Computed values

1. YRuGa (P-6m2), neutral antisite Y on the Ga sublattice (Y_Ga), 36-atom simulation cell: HSE03 N(E) within ~0.4 eV of E_F 0.549 states/eV per atom
2. Sr3Ta2TiO9 (P-3m1), neutral vacant Ta site (Va_Ta), 30-atom simulation cell: vdW-DF-cx N(E) within ~0.4 eV of E_F 0.420 states/eV per atom
3. anti-CdI2-type dititanium monoxide, substitutional Pb impurity at the Ti site (Pb_Ti), on 1 of 18 sublattice sites: revTPSS N(E) within ~0.4 eV of E_F 0.442 states/eV per atom
4. Nb2V3Fe (R-3m), Os substituting for Fe, 1 in 4: HSEsol N(E) within ~0.4 eV of E_F 0.543 states/eV per atom
5. GdSn3 (P4/mmm), substitutional La impurity at the Gd site (La_Gd), on 1 of 8 sublattice sites: r²SCAN N(E) within ~0.4 eV of E_F 0.506 states/eV per atom, near-E_F spin polarization -0.91 %, net μ_spin per cell 7.001 μ_B, largest atomic spin magnetic moment 7.205 μ_B
6. α-elemental tin, substitutional Co dopant (Co_Sn), on 1 of 32 sublattice sites: HSE12 (remark: doubtful) N(E) within ~0.4 eV of E_F 0.193 states/eV per atom, near-E_F spin polarization 27.10 %, net μ_spin per cell 2.112 μ_B
7. copper selenophosphate (P-43m): r²SCAN N(E) within ~0.4 eV of E_F 0.347 states/eV per atom
8. K4W2OCl10 (I4/mmm), neutral vacant K site (Va_K) (10-fold site), 34-atom simulation cell: LDA N(E) within ~0.4 eV of E_F 0.622 states/eV per atom